DFT results

With r2SCAN+rVV10, we obtain for orthorhombic Sc2IrInO8 in #65 a mean density of states in a window of roughly ±0.4 eV centred on EF of 0.411 states/eV per atom.
Calculations on rhombohedral HgB2SnO6 in #148 with r2SCAN meta-GGA yield a V/N of 11 A^3/atom.
With mBEEF, we obtain for cubic Ca3SbBr3 in #221 an onset energy of strong light absorption (abs. coeff. 10/μm) of 2.706 eV, an optical reflectivity at a wavelength of 589 nm of 16.31 %, an index of refraction at 589 nm of 2.355, an extinction coefficient k at 589 nm of 0.002, an index of refraction at 193 nm of 1.862 and an extinction coefficient k at 193 nm of 0.589.
Calculations on Br substituting for S (site 5 of 6) in anorpiment (As2S3) in P-1 (1 in 24) with r2SCAN+D3(BJ)-ATM yield a total spin moment per cell of 1 μ_B and a highest spin moment of any atom of 0.289 μ_B.
Calculations on a neutral Cd vacancy in Mg2CdZnO4 in P4/mmm (32-atom cell) with PBE0 (remark: doubtful: the moment doesn't fit the electron count, so bands are partly filled on this k-mesh) yield a calculated largest Eg near the Fermi energy of 1.842 eV, a calculated ε(lowest unoccupied) − ε(highest occupied) of 0.000 eV, a total spin moment per cell of 1.5 μ_B and a highest spin moment of any atom of 0.230 μ_B.
Calculations on monoclinic Cd4SnS3Te2 in #8 with r2SCAN meta-GGA yield a mean density of states in a window of roughly ±0.4 eV centred on EF of 0.154 states/eV per atom.
Calculations on a (10-10)-oriented surface of trigonal Cs3Cl2Br in #164 (t_film = 12.8 Å) with DFT-LDA yield a conduction band minimum below the vacuum level of 2.1 eV.
With r2SCAN meta-GGA, we obtain for monoclinic ordered TiSbTe0.75Se0.25 in #5 a mean density of states in a window of roughly ±0.4 eV centred on EF of 0.269 states/eV per atom and a formation energy referenced to the Immm phases of TiSbTe and TiSbSe of 11.34 meV atom⁻¹.